DFT results

Compound  Space group  Method  Result
Ti6Ge5  Ibam  r2SCAN  Ti a-axis RMS displacement at 298 K 0.069 angstrom; u_rms(Ti) along b at 298 K 0.071 angstrom; u_rms,∥c(Ti, 298 K) 0.074 angstrom; Ge a-axis RMS displacement at 298 K 0.066 angstrom; u_rms(Ge) along b at 298 K 0.069 angstrom; u_rms,∥c(Ge, 298 K) 0.077 angstrom
LiInRh4O8  F-43m  r2SCAN  largest electro-optic tensor element rij 1.69 pm/V; max. electro-optic FOM (n³r) 33.1 pm/V; largest electro-optic n³r normalised to the permittivity along the field 3.03 pm/V; refr. index 2.694